We ran PBEsol on HSE06 geometries on interstitial W in monoclinic HfO2 in P21/c (charge -3, spin 1/2, about C1 symmetry, nucleus: Hf with 7 O at 2.05 to 2.24 Å, 4.4 Å from the atom with the most spin) (remark: hardly checked against measurements for such a metal; this charge is never the stable one; the isotropic part lacks core polarization) and found that its isotropic hyperfine coupling constant of ¹⁷⁷Hf is 16.0 MHz and its axial hyperfine constant b of hafnium-177 with A∥ = a + 2b is 0.94 MHz.